formula	symmetry	system	method	remark	result
cubic Au1 Ni1 Sb1(110) slab	F4̄3m	4.2 Å film	PBEsol+DMFT	-	max. long-lived d moment (PM state) 0.137 Bohr magnetons; largest unscreened (instantaneous) d-shell local moment 0.974 Bohr magnetons; quasiparticle mass renormalization 1.313
CaOCl	-	neutral O vacancy in a sheet, 24-atom cell, from the pure elements	MS0	doubtful: it includes the strain energy of another functional's geometry	E_form 1.22 eV
WRhPt	I4mm	(100) surface, 6.9 Å film	DFT (PBEsol)	-	electronic DOS in a window of about ±0.2 eV centered on the Fermi energy 1.045 states/eV per atom
orthorhombic Ni8 Si2 Zn1	Immm	-	r2SCAN meta-GGA	-	electronic DOS in a window of about ±0.4 eV centered on the Fermi energy 0.779 states/eV per atom
monoclinic Ag3 Au2 Mg2(001) slab	C2/m	12.9 Å film	AM05	-	work function φ 3.82 eV
orthorhombic Sn4 Sr1(110) slab	Cmcm	13.7 Å film	HSE06 hybrid DFT	doubtful: it includes the strain energy of another functional's geometry	surface energy per unit area 0.47 J/m²
Zr2PbC	P63/mmc	neutral Zr-on-Pb antisite, 32-atom cell	DFT (PBEsol)	-	electronic DOS in a window of about ±0.4 eV centered on the Fermi energy 0.504 states/eV per atom
orthorhombic Ba2 F6 Pb1	Immm	-	HSE06 hybrid DFT	-	calculated band gap 6.33 eV
monoclinic Ca2 S6 Sn1 Zr1(010) slab	P2₁/c	7.0 Å film	PBE0@PBE	-	calculated minimum direct energy gap 2.955 eV
Sn2Si3GeSe12	P1	-	PET-MAD-S 1.6+D3(BJ) (machine-learned potential)	-	B0 25 GPa
CdZn3S2Se2	Cm	(010) surface, 4.0 Å film	r2SCAN meta-GGA	-	IP 6.16 eV
cubic Cu5 U1	F4̄3m	Vac(U)⁰, 24-atom cell, U-rich	PET-OMat-S (machine-learned potential)	-	E_form 1.45 eV
tetragonal Be1 Sb2 Si1	I4̄2d	Ga(Si), 1 in 8	DFT-LDA	doubtful: it includes the strain energy of another functional's geometry	ΔE_sub -0.27 eV
cubic Cu2 Ga1 Mn1	Fm3̄m	-	DFT (PBEsol)	without LO-TO splitting	highest-frequency Γ mode without LO–TO splitting 236 cm⁻¹
Nb3S4	P63/m	Fe substituting for Nb, 16.7% Fe	PBEsol+DMFT	-	max. long-lived d moment (PM state) 2.568 Bohr magnetons; largest unscreened (instantaneous) d-shell local moment 2.795 Bohr magnetons
tetragonal Mo2 Pt1 Ti3	P4/mmm	-	HISS	-	calculated band gap 0.00 eV